| crystal | space group | method | heat of formation [eV per atom] |
|---|---|---|---|
| La₂Au₄AgSn₃ | P-4m2 | DFT-HSE06 | -0.63 |